Calculated properties

At the ωB97X-D3(BJ) level, the transition state of the gas-phase reaction MoO2Br2 + HOSiH2OSiH2OH → MoO(OSiH2OSiH2OH)(OH)Br2 (singlet path; second reactant: a molecular model of a pair of neighbouring silanols; surface modeled: silica) (remark: another of the model's groups binds in the highest saddle, which may lie too low) shows a magnitude of the imaginary vibrational frequency of 1327 cm^-1, an additional inter-reactant Mo–O bond distance of 2.48 Å, a Mo-O Mayer bond order (extra bond between the reactants) of 0.22 and a sum of Hirshfeld charges on the atoms of the first reactant of 0.02 e.
At the ωB97X-D3(BJ) level, the TS for the homogeneous vapor-phase exchange of ligands that converts HfI4 and SiH2Cl2 into HfClI3 and SiH2ClI (reaction path with 2S+1 = 1) shows a magnitude of the imaginary vibrational frequency of 128 cm^-1 and a sum of Hirshfeld charges on the atoms of the first reactant of 0.03 e.
According to ωB97X-D3(BJ), the TS for the homogeneous vapor-phase exchange of ligands that converts MoF6 and BH3 into MoHF5 and BH2F (reaction path with 2S+1 = 1) has a magnitude of the imaginary vibrational frequency of 214 cm^-1 and a sum of Hirshfeld charges on the atoms of the first reactant of 0.18 e.
According to ωB97X-D3(BJ), the transition-state structure for vapor-phase formation of Si(OCH3)3(CH2CH2CH2) and Si(OH)(OSiH3)3 from Si(OCH3)3(CH2CH2CH3) and Si(O)(OSiH3)3 (doublet path; second reactant: a molecular model of a non-bridging oxygen, which is an Si-O radical; surface modeled: silica) has a magnitude of the imaginary vibrational frequency of 232 cm^-1, a sum of Hirshfeld charges on the atoms of the first reactant of 0.15 e and a net spin population (α − β) on the first reactant moiety of 0.26.
At the ωB97X-D3(BJ) level, the transition state of the gas-phase ligand exchange BCl3 + SiH2Cl2 → BHCl2 + SiHCl3 (singlet path) shows a magnitude of the imaginary vibrational frequency of 154 cm^-1, an additional inter-reactant B–Si bond distance of 2.50 Å, a B-Si Mayer bond order (extra bond between the reactants) of 0.15 and a sum of Hirshfeld charges on the atoms of the first reactant of -0.11 e.
According to ωB97X-D3(BJ), the transition state of the gas-phase reaction MoH2Cp2 + cyclo[OSiH2OSiH2OSiH2] → MoH(OSiH2OSiH2OSiH3)Cp2 (singlet path; second reactant: a molecular model of a siloxane ring of three Si; surface modeled: silica) has a magnitude of the imaginary vibrational frequency of 443 cm^-1, an additional inter-reactant Mo–Si bond distance of 3.42 Å, a Mo-Si Mayer bond order (extra bond between the reactants) of 0.14 and a sum of Hirshfeld charges on the atoms of the first reactant of 0.49 e.
At the ωB97X-D3(BJ) level, the saddle point of the gas-phase SiCl3(CH2CH2CH3) + c-(OSiH2OSiH2) → SiCl2(CH2CH2CH3)(OSiH2OSiH2Cl) reaction (singlet path; second reactant: a molecular model of a siloxane ring of two Si; surface modeled: silica) shows a magnitude of the imaginary vibrational frequency of 75 cm^-1 and a sum of Hirshfeld charges on the atoms of the first reactant of -0.08 e.
According to ωB97X-D3(BJ), the TS for the abstraction Al(C2H5)3 + OH → Al(CH3CH)(C2H5)2 + H2O in the gas phase (on the doublet potential energy surface) has a magnitude of the imaginary vibrational frequency of 1116 cm^-1, an additional inter-reactant Al–O bond distance of 1.91 Å, an Al-O Mayer bond order (extra bond between the reactants) of 0.65, a sum of Hirshfeld charges on the atoms of the first reactant of 0.10 e and a net spin population (α − β) on the first reactant moiety of 0.94.
According to ωB97X-D3(BJ), the transition state of the gas-phase reaction Si(CH3)3(N(CH3)2) + cyclo[OSiH2OSiH2OSiH2OSiH2] → Si(CH3)3(OSiH2OSiH2OSiH2OSiH2N(CH3)2) (singlet path; second reactant: a molecular model of a siloxane ring of four Si; surface modeled: silica) has a magnitude of the imaginary vibrational frequency of 100 cm^-1 and a sum of Hirshfeld charges on the atoms of the first reactant of 0.21 e.
At the ωB97X-D3(BJ) level, the transition state of the gas-phase protolysis Ir(acac)(CO)2 + HI → IrI(CO)2 + Hacac (singlet path; Hacac: acetylacetone (enol), acac: acetylacetonate) shows a magnitude of the imaginary vibrational frequency of 102 cm^-1 and a sum of Hirshfeld charges on the atoms of the first reactant of 0.31 e.
At the ωB97X-D3(BJ) level, the transition state of the gas-phase ligand exchange Cu(iPr-amd) + AlH(CH3)2 → CuH + Al(iPr-amd)(CH3)2 (singlet path, step 2 of 2; iPr-amd: N,N'-diisopropylacetamidinate) shows a magnitude of the imaginary vibrational frequency of 87 cm^-1, an additional inter-reactant Cu–Al bond distance of 2.56 Å, a Cu-Al Mayer bond order (extra bond between the reactants) of 0.21 and a sum of Hirshfeld charges on the atoms of the first reactant of 0.24 e.
At the ωB97X-D3(BJ) level, the TS for the homogeneous vapor-phase exchange of ligands that converts TiCl4 and Si2H6 into TiHCl3 and SiH3SiH2Cl (reaction path with 2S+1 = 1) shows a magnitude of the imaginary vibrational frequency of 248 cm^-1, an additional inter-reactant Ti–Si bond distance of 3.13 Å, a Ti-Si Mayer bond order (extra bond between the reactants) of 0.21 and a sum of Hirshfeld charges on the atoms of the first reactant of 0.01 e.
According to ωB97X-D3(BJ), the transition state of the gas-phase ligand exchange Ni(tmeda)Cl2 + SiH2Cl2 → NiH(tmeda)Cl + SiHCl3 (triplet path; tmeda: tetramethylethylenediamine) has a magnitude of the imaginary vibrational frequency of 32 cm^-1, an additional inter-reactant Ni–Si bond distance of 2.79 Å, a Ni-Si Mayer bond order (extra bond between the reactants) of 0.19, a sum of Hirshfeld charges on the atoms of the first reactant of 0.24 e and a net spin population (α − β) on the first reactant moiety of 1.91.
According to ωB97X-D3(BJ), the transition state of the gas-phase abstraction Cu(iPr-amd) + H → Cu(CH3CH(CH2)NC(CH3)NCH(CH3)CH3) + H2 (doublet path; iPr-amd: N,N'-diisopropylacetamidinate) has a magnitude of the imaginary vibrational frequency of 1512 cm^-1, an additional inter-reactant Cu–H bond distance of 1.59 Å, a Cu-H Mayer bond order (extra bond between the reactants) of 0.55, a sum of Hirshfeld charges on the atoms of the first reactant of 0.11 e and a net spin population (α − β) on the first reactant moiety of 0.95.
According to ωB97X-D3(BJ), the saddle point for the gas-phase Rh(CH2CHCH2)(CO)2 + CH3OH → Rh(CH3O)(CO)2 + CH3CHCH2 protonolysis reaction (reaction path with 2S+1 = 1) has a magnitude of the imaginary vibrational frequency of 1192 cm^-1 and a sum of Hirshfeld charges on the atoms of the first reactant of 0.07 e.
At the ωB97X-D3(BJ) level, the saddle point for the gas-phase SiH2Cl2 + HCOOH → SiHCl2OCHO + H2 protonolysis reaction (reaction path with 2S+1 = 1) shows a magnitude of the imaginary vibrational frequency of 924 cm^-1, an additional inter-reactant Si–H bond distance of 2.26 Å, a Si-H Mayer bond order (extra bond between the reactants) of 0.14 and a sum of Hirshfeld charges on the atoms of the first reactant of -0.15 e.
At the ωB97X-D3(BJ) level, the first-order saddle point along the gas-phase silylation pathway from CuI + Si2H6 to Cu(SiH3) + SiH3I (reaction path with 2S+1 = 1) shows a magnitude of the imaginary vibrational frequency of 168 cm^-1, an additional inter-reactant Cu–Si bond distance of 2.35 Å, a Cu-Si Mayer bond order (extra bond between the reactants) of 0.56 and a sum of Hirshfeld charges on the atoms of the first reactant of 0.14 e.
At the ωB97X-D3(BJ) level, the saddle point for the gas-phase Ga(C2H5)3 + HCOOH → Ga(C2H5)2(HCOO) + C2H6 protonolysis reaction (reaction path with 2S+1 = 1) shows a magnitude of the imaginary vibrational frequency of 1127 cm^-1 and a sum of Hirshfeld charges on the atoms of the first reactant of 0.02 e.
According to ωB97X-D3(BJ), the TS for the abstraction RhCl(PF3)2 + SiH3 → Rh(PF3)2 + SiH3Cl in the gas phase (on the doublet potential energy surface) has a magnitude of the imaginary vibrational frequency of 142 cm^-1, an additional inter-reactant Rh–Si bond distance of 2.50 Å, a Rh-Si Mayer bond order (extra bond between the reactants) of 0.56, a sum of Hirshfeld charges on the atoms of the first reactant of -0.02 e and a net spin population (α − β) on the first reactant moiety of 0.99.
According to ωB97X-D3(BJ), the first-order saddle point along the gas-phase silylation pathway from TaCl5 + SiHCl3 to Ta(SiCl3)Cl4 + HCl (reaction path with 2S+1 = 1) has a magnitude of the imaginary vibrational frequency of 215 cm^-1, an additional inter-reactant Ta–Cl bond distance of 2.97 Å, a Ta-Cl Mayer bond order (extra bond between the reactants) of 0.23 and a sum of Hirshfeld charges on the atoms of the first reactant of -0.05 e.
According to ωB97X-D3(BJ), the transition-state structure for vapor-phase formation of Hf(CH3)I3 and SiI(OSiH3)3 from HfI4 and Si(CH3)(OSiH3)3 (singlet path; second reactant: a molecular model of a methyl; surface modeled: a low-k organosilicate) (remark: another of the model's groups binds in the highest saddle, which may lie too low) has a magnitude of the imaginary vibrational frequency of 150 cm^-1, an additional inter-reactant Hf–H bond distance of 2.33 Å, a Hf-H Mayer bond order (extra bond between the reactants) of 0.13, an additional inter-reactant Hf–Si bond distance of 2.96 Å, a Hf-Si Mayer bond order (extra bond between the reactants) of 0.14 and an additional inter-reactant Hf–O bond distance of 2.25 Å.
At the ωB97X-D3(BJ) level, the transition state of the gas-phase protolysis IrCp(CO)2 + CH3OH → Ir(CH3O)(CO)2 + CpH (reaction path with 2S+1 = 1) shows a magnitude of the imaginary vibrational frequency of 813 cm^-1 and a sum of Hirshfeld charges on the atoms of the first reactant of 0.06 e.
At the ωB97X-D3(BJ) level, the first-order saddle point along the gas-phase oxidative-addition pathway from Co(CO)3 + SiH2Cl2 to Co(SiH2Cl)Cl(CO)3 (on the doublet potential energy surface) shows a magnitude of the imaginary vibrational frequency of 108 cm^-1, a sum of Hirshfeld charges on the atoms of the first reactant of 0.11 e and a net spin population (α − β) on the first reactant moiety of 1.05.
According to ωB97X-D3(BJ), the transition state of the gas-phase abstraction Ti(N(CH3)2)4 + CH3 → Ti(CH3NCH2)(N(CH3)2)3 + CH4 (on the doublet potential energy surface) has a magnitude of the imaginary vibrational frequency of 1441 cm^-1, a sum of Hirshfeld charges on the atoms of the first reactant of 0.05 e and a net spin population (α − β) on the first reactant moiety of 0.44.
At the ωB97X-D3(BJ) level, the transition state of the gas-phase reaction Hf(CH3)2Cp2 + SiH3NHSiH3 → Hf(N(SiH3)2)(CH3)Cp2 + CH4 (singlet path; second reactant: a molecular model of an imide bridge; surface modeled: silicon nitride) shows a magnitude of the imaginary vibrational frequency of 1129 cm^-1, an additional inter-reactant Hf–H bond distance of 2.15 Å, a Hf-H Mayer bond order (extra bond between the reactants) of 0.19 and a sum of Hirshfeld charges on the atoms of the first reactant of 0.12 e.
According to ωB97X-D3(BJ), the activated complex in the gas-phase abstraction reaction of Pt(CH3)2(CO)2 with atomic hydrogen that yields Pt(CH2)(CH3)(CO)2 and H2 (on the doublet potential energy surface) has a magnitude of the imaginary vibrational frequency of 1497 cm^-1, a sum of Hirshfeld charges on the atoms of the first reactant of 0.04 e and a net spin population (α − β) on the first reactant moiety of 0.57.